Calculated properties

Within r²SCAN, an O atom (bonded to 2 In and 1 Ga; 3.90 Å from the defect) at interstitial H (charge -1; as a hydroxyl; nearest metals Ga at 2.4 Å, In at 2.8 Å, In at 2.8 Å, Ga at 2.9 Å and Zn at 2.9 Å) in reduced-density amorphous InGaZnO$_{4}$ (ρ = 5.53 g cm⁻³) (remark: such values missed their lab check; a learned potential made the glass; it may ionize in a larger cell; metals trap two of the electrons, and in HSE06 such forms are almost never as stable as charge +1; includes a lasting rearrangement of the glass) is found to have a quadrupole coupling C_Q of ¹⁷O of 5.24 MHz and a field-gradient asymmetry η of 0.28.